According to r2SCAN+rVV10, Fm-3m Fe3Si(111) on C2/c Lu2SiO5(10-1) has a shortest distance across of 1.88 Å and an interface dipole of -0.314 eV.